HSE06 hybrid DFT predicts that Gd₃AgO₆ (P1̄) has a theoretical electronic band gap of 2.3 eV.
HSE06 hybrid DFT gives RbCoFe₂Br₈ (P1) a theoretical electronic band gap of 1.5 eV.
HSE06 hybrid DFT predicts that cubic Rb₂KHoF₆ (remark: 4f levels left out) has a theoretical electronic band gap of 8.2 eV.
HSE06 hybrid DFT gives CsNaMnBr₄ (P2₁/m) a theoretical electronic band gap of 4.7 eV.
r2SCAN meta-GGA gives Ta₂Cr₃Co (R3̄m) a theoretical electronic band gap of 0.0 eV.
HSE06 hybrid DFT predicts that Cm₂CF₂ (P3̄m1) has a theoretical electronic band gap of 1.7 eV.
HSE06 hybrid DFT gives LaRh₃BP (Cmcm) a theoretical electronic band gap of 0.0 eV.
r2SCAN meta-GGA gives CaPdO3 (Cmcm) a theoretical electronic band gap of 1.1 eV.